Calculated properties

formula  space group  case  functional  remark  ⁶⁹Ga principal hyperfine coupling constant (smallest in magnitude) [MHz]  ⁶⁹Ga principal hyperfine coupling constant (second largest in magnitude) [MHz]  ⁶⁹Ga A-tensor eigenvalue of largest magnitude [MHz]
wurtzite GaN  P63mc  Mn on Ga's site next to Zn on Ga's site, charge -1, spin 2, about Cs symmetry, nucleus: Ga with 4 N at 1.93 to 1.95 Å, 3.21 Å from the atom with the most spin, mean of 2 alike  hybrid DFT (HSE06)  the isotropic part lacks core polarization  12.7  13.6  15.6